Al2YO3N [Cmcm, no. 63]
functional: r2SCAN meta-GGA
atomic volume: 9.7 Å^3/atom

Ba2CrRuO6 [P63mc]
functional: r2SCAN meta-GGA
atomic volume: 13.7 Å^3/atom

Y2Cu3 [Cmce]
functional: r2SCAN meta-GGA
atomic volume: 18.9 Å^3/atom

In5Mn7Ta8 [P-4m2, no. 115]
functional: r2SCAN meta-GGA
atomic volume: 17.0 Å^3/atom

MoAl2GaTe6 [P1, no. 1]
functional: r2SCAN+rVV10
atomic volume: 31.4 Å^3/atom

Ni2CuC2 [P-3m1]
functional: r2SCAN meta-GGA
atomic volume: 9.2 Å^3/atom

Zr2Te5 [Pmma, no. 51]
functional: r2SCAN+rVV10
atomic volume: 33.2 Å^3/atom

Ta13Mg2Sb20 [C2/m, no. 12], without spin polarization
functional: r2SCAN+rVV10
atomic volume: 22.0 Å^3/atom